r²SCAN gives Fe3Rh12Pt (P4/mmm) a states at Fermi level with spin-orbit coupling of 1.00 per eV per atom and a cohesive energy with spin-orbit coupling of 5.21 eV/atom.
r2SCAN+U predicts that CuFeF6 (Fm-3m) has a shear modulus of 55.3 GPa, a Young's modulus of 143 GPa, a Poisson ratio of 0.29, a density of 3.57 g/cm³, a hydrostatic bulk modulus of 116 GPa and a universal anisotropy index of 2.7.
r2SCAN+rVV10 predicts that Y2Sc4Se9 (P-3c1) has an energy above hull of 52 meV/atom, a cohesive energy of 5.32 eV/atom and a density of 4.64 g/cm³.
r²SCAN gives VW2Mn5B2 (P4/mbm) a states at the Fermi level of 0.48 per eV per atom.
r²SCAN predicts that KLuP2O7 (P21/c) has a quadrupole coupling size (Lu) of 763 MHz and a highest NQR line (Lu) of 156 MHz.
r2SCAN+rVV10 gives CsCrNpS4 (P-1) a formation energy of -1.46 eV per atom.
r²SCAN gives TaCu2Zn3 (P4/mmm) an electrons per atom (filled shells, Ta 5d) of 4.5, a band centre from the Fermi level (filled shells, Ta 5d) of -2.18 eV, an electrons per atom (filled shells, Cu 3d) of 9.8, a band centre from the Fermi level (filled shells, Cu 3d) of -3.37 eV, an electrons per atom (filled shells, Zn 3d) of 10 and a band centre from the Fermi level (filled shells, Zn 3d) of -7.61 eV.
r²SCAN predicts that MgTi3Ni4 (R-3m) has a nearest neighbours (Ti–Ni) of 2.43 Å and a nearest neighbours (Mg–Ni) of 2.66 Å.